Task: estimate the r2SCAN meta-GGA result for Zr4Co2In3Sn2 (Pbam).
Answer: E<sub>form</sub> -0.3 eV atom⁻¹

Q: What does HSE06 hybrid DFT give for Rb2GeTeO6 (R3)?
A: The theoretical E<sub>g</sub> (direct) is 4.79 eV.

Q: What does r2SCAN+rVV10 give for DyNi2In (Pmma)?
A: The elastic shear modulus is 51 GPa and the modulus of elasticity is 132 GPa.

Task: estimate the G0W0 from r2SCAN result for rock-salt KCl (Fm-3m).
Answer: theoretical minimum direct gap minus fundamental gap from G0W0, excluding exciton binding 0.00 eV

Q: What does HSE06+D3 give for RbInTe2 (I4/mcm)?
A: The E<sub>form</sub> is -0.9 eV atom⁻¹.

Q: What does Boltzmann equation in PET-MAD, on a structure that the potential relaxed and DFT didn't give for tetragonal Be1 S4 Zn3 (I-42m, No. 121) (temperature: 300, grain: 20)?
A: The orientationally averaged κ<sub>ph</sub> at T = 300 K from the BTE with MLIP force constants is 18.55 W/(m K), the maximum directional lattice thermal conductivity κ<sub>lat</sub> at T = 300 K (BTE with MLIP force constants) is 19.06 W/(m K), the κ<sub>L</sub> along the lowest-κ direction at 300 K (MLIP, BTE) is 17.54 W/(m K), the highest-to-lowest directional ratio of lattice thermal conductivity κ<sub>l</sub> at 300 K obtained by solving the BTE with a machine learning potential (MLP) is 1.09, the mean phonon thermal conductivity κ<sub>ph</sub> at 300 K for isotopically pure material (Boltzmann transport, machine-learned force field) is 19.89 W/(m K) and the mean relative phonon linewidth at 300 K (BTE, machine-learning potential) is 0.71 %.

Q: What does r2SCAN meta-GGA give for Li3Nb3TeO12 (R3) (remark: without LO-TO splitting)?
A: The ω<sub>max</sub>(Γ) is 908 1/cm.

Task: estimate the r2SCAN+rVV10 result for monoclinic Ge1 Pb1 S3 (P2<sub>1</sub>/c, No. 14).
Answer: E<sub>form</sub> -0.5 eV atom⁻¹

Task: estimate the r2SCAN meta-GGA result for hexagonal Ba1 Cu1 P1 (P6<sub>3</sub>/mmc, No. 194).
Answer: net spin moment 0.0 Bohr magnetons per atom

Task: estimate the harmonic phonons in HSE06 (as a correction to r2SCAN's) result for orthorhombic Ca3 O7 Sn2 (Cmc2<sub>1</sub>, No. 36).
Answer: rms vibrational amplitude of oxygen along a single axis at 298 K with the HSE06 hybrid functional 0.083 Å and HSE06 oxygen phonon band center 411 1/cm

Q: What does r2SCAN meta-GGA give for orthorhombic In1 Ir2 Y2 (Immm, No. 71)?
A: The majority-minus-minority spin polarisation of the current is 0.00 %, the smallest unscreened plasma frequency for any polarisation direction is 2.98 eV, the maximum plasma frequency over all directions is 4.57 eV, the resistivity–mean free path product is 15.8 10⁻¹⁶ Ω m², the ρ<sub>0λ</sub> along the optimal transport axis is 11.3 10⁻¹⁶ Ω m² and the resistivity times electron mean free path along the axis where the product is largest is 25.1 10⁻¹⁶ Ω m².

Q: What does Eliashberg theory (on r2SCAN's linear response, with PBEsol's spin-orbit correction) give for HfTa3C2 (P-3m1) (spin-orbit: if heavy)?
A: The superconducting transition temperature from isotropic Eliashberg theory is 1.6 K, the anisotropic Eliashberg T<sub>c</sub> (r2SCAN, with any spin-orbit correction) is 1.9 K, the dimensionless e-ph coupling constant is 0.57, the logarithmic average phonon frequency ω<sub>log</sub> in r2SCAN, including any spin-orbit correction is 12.2 meV, the γ (r2SCAN, with SOC correction if any) is 9.70 mJ/(mol K²) and the clean-limit London penetration depth (r2SCAN, with any spin-orbit correction) is 71 nm.

Q: What does r2SCAN+rVV10 give for orthorhombic Mg1 S2 Zn1(100) (Pna2<sub>1</sub>, No. 33)?
A: The surface energy γ is 0.7 J m⁻².

Q: What does r2SCAN+rVV10 give for MgHfN2 (R-3m)?
A: The volume is 11 Å³/atom.

Q: What does r2SCAN meta-GGA give for tetragonal Au1 Hf1(211) (P4/mmm, No. 123)?
A: The surface energy γ is 1.6 J m⁻².

Q: What does GW (G0W0 from r2SCAN) give for tetragonal Ba3 N2 O1 Zn1 (P4/mmm, No. 123) (start: r²SCAN)?
A: The theoretical electronic band gap is 1.5 eV.

Task: estimate the r2SCAN+rVV10 result for tetragonal Al1 Ga1 Sb2 (P-4m2, No. 115).
Answer: lattice thermal conductivity along the a axis at 300 K from the Boltzmann transport equation with r2SCAN 43.21 W/(m K), κ<sub>L</sub> along b at 300 K (r2SCAN, phonon BTE) 43.21 W/(m K), lattice thermal conductivity along [001] at 300 K obtained by solving the BTE with r2SCAN force constants 38.25 W/(m K), mean free path above which phonons carry half of the heat at 300 K (Boltzmann transport, r²SCAN) 1001.9 nm, direction-averaged phonon thermal conductivity of the isotopically pure crystal at 300 K from the Boltzmann transport equation with r2SCAN 42.46 W/(m K) and τ<sub>4ph</sub>⁻¹/τ<sub>tot</sub>⁻¹ for heat-carrying modes (r2SCAN-BTE, T = 300 K) 21.2 %

Q: What does HSE06 hybrid DFT give for α-quartz BeF2 (P3121)?
A: The theoretical electronic band gap is 10.9 eV.

Q: What does r2SCAN meta-GGA give for orthorhombic S1 Sb1 Sc2 (Pnma, No. 62)?
A: The E<sub>form</sub> is -1.6 eV atom⁻¹.

Task: estimate the r2SCAN meta-GGA result for tetragonal Cu2 Ni5 Ta1 (I4/mmm, No. 139).
Answer: density 10.92 g/cm^3, energy above the convex hull of competing phases 22 meV/atom, cohesive energy 5.00 eV atom⁻¹ and electronic density of states at the Fermi level N(E<sub>F</sub>) 0.49 per eV per atom

Q: What does r2SCAN meta-GGA give for hexagonal B6 Nb2 Sc1(10-11) (P6/mmm, No. 191)?
A: The work function Φ is 3.8 eV.

Task: estimate the r2SCAN+rVV10 with the gap of HSE06, with independent particles result for orthorhombic Cu1 N1 Sr1 (Pnma, No. 62).
Answer: imaginary refractive index k of the film at 193 nm 1.27 and real part of the film's complex refractive index at 193 nm 1.51

Task: estimate the r2SCAN+rVV10 result for monoclinic Nb1 Ta2 Te6 (C2/m, No. 12).
Answer: E<sub>form</sub> -0.5 eV atom⁻¹

Q: What does r2SCAN meta-GGA give for monoclinic Bi3 O2 S3 (C2/m, No. 12)?
A: The density is 7.51 g/cm^3, the energy above the convex hull of competing phases is 32 meV/atom and the cohesive energy is 3.46 eV atom⁻¹.

Q: What does Boltzmann equation in r2SCAN give for trigonal Al1 O3 Si1 (P-31m, No. 162)?
A: The ratio of coherence conductivity κ<sub>c</sub> to total lattice thermal conductivity κ<sub>L</sub> at 300 K (BTE with the r2SCAN functional) is 1.02 %, the ratio of κ<sub>L</sub> in the most conductive direction to that in the least conductive at 300 K (Boltzmann transport, r²SCAN) is 1.50, the lattice thermal conductivity along the least conductive direction at 300 K (r2SCAN) is 45.7 W/(m K), the r2SCAN BTE mode-averaged phonon linewidth normalized by frequency at 300 K is 0.54 % and the average lattice thermal conductivity at 300 K from the Boltzmann transport equation with r2SCAN is 61.02 W/(m K).

Task: estimate the the bands' velocities (r2SCAN, with PBEsol's spin-orbit correction) result for orthorhombic C1 Hf3 N2 (Immm, No. 71).
Answer: r2SCAN plasma energy including any spin-orbit correction 7.15 eV

Q: What does r2SCAN meta-GGA give for monoclinic Cd2 O1 Ti4 (C2/m, No. 12)?
A: The net spin moment is 0.0 Bohr magnetons per atom.

Task: estimate the strained cells' stresses (r2SCAN+rVV10) result for trigonal Bi4 In2 S9 (P-3c1, No. 165).
Answer: longitudinal modulus used as AMSET input 101 GPa

Q: What does r2SCAN meta-GGA give for NiAs-type MnSb(10-12)?
A: The surface energy γ is 0.7 J m⁻².

Task: estimate the r2SCAN meta-GGA result for CaCuAs (P63/mmc).
Answer: volume 20 Å³/atom

Task: estimate the r2SCAN meta-GGA result for La(CN2)Br (P21/m).
Answer: lattice thermal conductivity along the a axis at 300 K from the Boltzmann transport equation with r2SCAN 4.32 W/(m K), κ<sub>L</sub> along b at 300 K (r2SCAN, phonon BTE) 3.99 W/(m K), lattice thermal conductivity along [001] at 300 K obtained by solving the BTE with r2SCAN force constants 3.08 W/(m K), mean free path above which phonons carry half of the heat at 300 K (Boltzmann transport, r²SCAN) 18.9 nm, direction-averaged phonon thermal conductivity of the isotopically pure crystal at 300 K from the Boltzmann transport equation with r2SCAN 3.79 W/(m K) and τ<sub>4ph</sub>⁻¹/τ<sub>tot</sub>⁻¹ for heat-carrying modes (r2SCAN-BTE, T = 300 K) 8.7 %

Task: estimate the r2SCAN meta-GGA result for tetragonal Ag1 Cd1 Cu1 S4 Sn1 (I-4, No. 82).
Answer: bulk modulus B<sub>0</sub> 65 GPa